Calculated properties

GGA-PBEsol predicts that substitutional Os on the Rh site at the 1/2⟨110⟩ 60° dislocation in Rh (Fm-3m) (Burgers vector b = 1/2⟨110⟩, ξ = ⟨110⟩, glide on (111), linear defect density of 1 per 8.0 Å) has a bulk value of the shortest Os bond length of 2.65 Å and a q_Löwdin(Os), bulk of 0.26 e. GGA-PBEsol predicts that osmium replacing molybdenum at the pure screw (1/2)⟨111⟩ dislocation in Mo (Im-3m) (b = 1/2⟨111⟩, line direction ⟨111⟩, defect spacing of 8.1 Å along the line) has a bulk value of the shortest Os bond length of 2.71 Å and a q_Löwdin(Os), bulk of 0.21 e. GGA-PBEsol predicts that Os_Ru at an edge ⟨a⟩ dislocation with a prismatic glide plane in Ru (P63/mmc) (Burgers vector b = 1/3⟨11-20⟩, dislocation line ∥ [0001], glide plane (1-100), defect spacing along the line 8.5 Å) has a bulk value of the shortest Os bond length of 2.63 Å and a q_Löwdin(Os), bulk of 0.24 e.